Simulation summary

[HSE06 + spin-orbit coupling] PdSnSe3 in C2/m, electrons: Seebeck coefficient at 900 K (doping 1e+18 per cm³) = -604 μV/K, Seebeck coefficient at 900 K (doping 1e+19 per cm³) = -407 μV/K, Seebeck coefficient at 900 K (doping 1e+20 per cm³) = -222 μV/K, Seebeck coefficient at 900 K (doping 1e+21 per cm³) = -104 μV/K
[r2SCAN + spin-orbit coupling] ordered HgSe0.5S0.5 in No. 122 (remark: The undoped crystal's own electrons and holes change the coefficient by 10 μV/K or more up to 10¹⁹ per cm³ at 300 K, up to 10²⁰ at 600 K and up to 10²⁰ at 900 K, and the second set's often at heavier doping and lower temperature too. Those values, of which some even have their sign reversed, hang on the gap, and on giving electrons and holes the same relaxation time. r2SCAN can close a real gap. HSE06 gives these bands a gap of 0.01 eV): undoped Seebeck coefficient (a, 300 K) = -51 μV/K, undoped Seebeck coefficient (a, 600 K) = -39 μV/K, undoped Seebeck coefficient (a, 900 K) = -31 μV/K, undoped Seebeck coefficient (c, 300 K) = -50 μV/K, undoped Seebeck coefficient (c, 600 K) = -39 μV/K, undoped Seebeck coefficient (c, 900 K) = -31 μV/K
[PBEsol + spin-orbit coupling] zirconium iridium silicide ZrIrSi in No. 62: plasma energy = 2.7 eV, root mean square Fermi speed = 0.27 ×10⁶ m/s, states of both spins at Fermi level = 0.59 per eV per atom, electron phonon coupling lambda = 0.56, transport electron phonon coupling = 0.58, phonon energy below which half of the transport coupling lies = 15 meV
[r2SCAN] ZnV2Te2O10 in No. 2, at 600 K: lattice thermal conductivity (a) = 1.5 W/(m K), lattice thermal conductivity (b) = 2.3 W/(m K), lattice thermal conductivity (c) = 1.7 W/(m K)
[HSE06 + spin-orbit coupling] H5As3O10 (triarsenic acid) in No. 2, conduction electrons: Seebeck coefficient at 300 K (doping 1e+18 per cm³) = -412 μV/K, Seebeck coefficient at 300 K (doping 1e+19 per cm³) = -220 μV/K, Seebeck coefficient at 300 K (doping 1e+20 per cm³) = -73 μV/K
[r2SCAN] PdSe in P42/m, at 300 K: lattice thermal conductivity = 9.4 W/(m K), isotopically pure lattice thermal conductivity = 9.7 W/(m K), lattice thermal conductivity in 100 nm grains = 4.6 W/(m K), lattice thermal diffusivity = 4.8 mm²/s, isochoric heat capacity = 1.95 MJ/(m³ K), heat capacity weighted anharmonic linewidth percent of frequency = 0.63
[r2SCAN + spin-orbit coupling] TeO2 (tellurium dioxide) in No. 46, conduction electrons: highest power factor over relaxation time (300 K) = 14 ×10¹⁰ W/(m K² s), highest power factor over relaxation time (600 K) = 34 ×10¹⁰ W/(m K² s), highest power factor over relaxation time (900 K) = 50 ×10¹⁰ W/(m K² s)
[r2SCAN+U] lanthanum scandium vanadium oxide La2ScVO6 in No. 14: magnetic moment = 0.00 μB per atom